Simulation summary

According to DFT-HSE06, a (110)-oriented surface of Zr-Rh-In compound ZrRh$_{5}$In$_{4}$ (#123) (4.6 Å thick film) has a DOS within ~0.2 eV of E$_{F}$ of 0.430 states/eV per atom. At the DFT-PBEsol level, a (001)-oriented surface of lanthanum gallium selenide (LaGaSe$_{2}$) (#63) (8.4 Å thick film) shows a DOS within ~0.2 eV of E$_{F}$ of 0.432 states/eV per atom. According to DFT-r2SCAN, the Ba-Sr-Au compound BaSr$_{2}$Au$_{6}$ (#191) (remark: doubtful) has a DOS within ~0.2 eV of E$_{F}$ of 0.230 states/eV per atom. At the rMS-RPBEl level, the (001) surface of La2NTe (P4/nmm) (9.3 Å film) shows a DOS within ~0.2 eV of E$_{F}$ of 0.469 states/eV per atom.